Simulation summary

Task: estimate the r²SCAN+rVV10 result for ZrSSe (space group #156) (under biaxial strain of +3% in the (0001) plane).
Answer: energy relative to the unstrained structure 19.27 meV per atom and mean biaxial stress (tension positive) 4.087 GPa

Task: estimate the r²SCAN result for InGaZnO₄ (space group #160) (uniaxial [0001] strain of +2%).
Answer: energy relative to the unstrained structure 2.777 meV per atom and uniaxial stress (+ tensile, − compressive) 3.866 GPa